Computed values

1. alpha-quartz SiO₂, zirconium–hydrogen defect pair (Zr_Si–Hᵢ), charge 0, spin 1/2, about C1 symmetry, nucleus: O with 2 Si at 1.61 Å, 3.72 Å from the atom with the most spin: HSE06 (remark: this charge is never the stable one) ¹⁷O A_iso -24.1 MHz, A_dip(¹⁷O) (A∥ = A_iso + 2A_dip) -3.75 MHz, quadrupolar coupling constant χ of oxygen-17 -5.66 MHz, quadrupole asymmetry parameter 0.23, spin-up minus spin-down electron count in the atom's Voronoi cell 0.041 electrons, site-projected net spin of s character (PAW sphere) 0.003 electrons
2. monoclinic HfO₂ (P2₁/c), substitutional yttrium impurity at the hafnium site, charge 0, spin 1/2, about C1 symmetry, nucleus: O with 3 Hf at 2.04 to 2.16 Å, 2.74 Å from the atom with the most spin: r2SCAN on HSE06 geometries (remark: a lower, rearranged state exists; in a test radical the isotropic part was over 25% off the all-electron value) ¹⁷O A_iso -14.7 MHz, A_dip(¹⁷O) (A∥ = A_iso + 2A_dip) -14.1 MHz